Task: estimate the HSEsol result for LuCu2ScS4 (Pm).
Answer: ΔH_f -1.6 eV atom⁻¹

Task: estimate the DFT-PBE result for BeFe (#194).
Answer: ΔH_f -0.1 eV atom⁻¹

Q: What does DFT (r2SCAN) give for B2Ni2TaW (#11)?
A: The ΔH_f is -0.5 eV atom⁻¹.

Q: What does r²SCAN+rVV10 give for Ge5As2Te2 (P-3m1)?
A: The ΔH_f is 0.1 eV atom⁻¹.

Q: What does DFT (r2SCAN) give for N3NbZr (#148)?
A: The ΔH_f is -1.4 eV atom⁻¹.

Q: What does r²SCAN+U give for Fe2Na3O5 (#1)?
A: The ΔH_f is -1.7 eV atom⁻¹.

Q: What does DFT (r2SCAN) give for CrNa2Te2 (#71)?
A: The ΔH_f is -0.7 eV atom⁻¹.

Q: What does r²SCAN+D4 give for Li4BiCuS4 (P-3m1)?
A: The ΔH_f is -1.0 eV atom⁻¹.

Q: What does DFT (r2SCAN) give for I5Ni3Te (#157)?
A: The ΔH_f is -0.2 eV atom⁻¹.

Q: What does HSE06+D3 give for I5Sn2Tl (#140)?
A: The ΔH_f is -0.6 eV atom⁻¹.

Q: What does DFT (r2SCAN) give for Co2Be9Si (P-4m2)?
A: The ΔH_f is -0.2 eV atom⁻¹.

Task: estimate the r²SCAN+U result for FeO7ReSi (#146).
Answer: ΔH_f -2.0 eV atom⁻¹